Calculated properties

Within PET-OMat-S (machine-learned potential), TaRuS4 (#14) (under 5 GPa) is found to have an atomic volume of 16.4 Å³/atom.

Within GFN1-xTB (tight binding), rutile TiO2 (#136) (applied [001]–[100] shear of +4.5%) is found to have an average electron effective mass of 1.14 m0. Experiment gives unstrained TiO2 (anatase, I41/amd) an electron mass of 1 m_e (smallest effective mass, slightly oxygen-deficient).